DFT results

Task: estimate the HSE06 hybrid DFT result for CaBePH in P3m1, trigonal (remark: without LO-TO splitting).
Answer: highest zone-center phonon 1448 cm⁻¹

Task: estimate the DFT-LDA result for Ba2AsCl in R-3m, rhombohedral (on the lattice of Ba2PCl) (remark: without LO-TO splitting).
Answer: highest zone-center phonon 161 cm⁻¹

Task: estimate the HSE06 hybrid DFT result for KCd2InSe4 in I-42m, tetragonal (+2% biaxial strain in the (001) plane) (remark: doubtful: it relaxed to a cell whose proportions differ from the given one's by over 8%; without LO-TO splitting).
Answer: highest zone-center phonon 213 cm⁻¹

Q: What does r2SCAN meta-GGA give for 211 MAX phase Ta2AlC (remark: without LO-TO splitting)?
A: The highest zone-center phonon is 667 cm⁻¹.